First-principles data

Calculations on α-MnSe (space group Fm$\bar{3}$m) with r²SCAN+rVV10 yield a net spin moment of 0.00 Bohr magnetons per atom. Calculations on NaAlSi$_3$O$_8$ (space group C2) with DFT-r2SCAN yield a ΔE$_f$ of -2.99 eV atom⁻¹. In the lab, NaAlSi3O8 (low albite, P-1) shows a formation enthalpy of -937.15 kcal/mol, or -3.1261 eV/atom (298 K).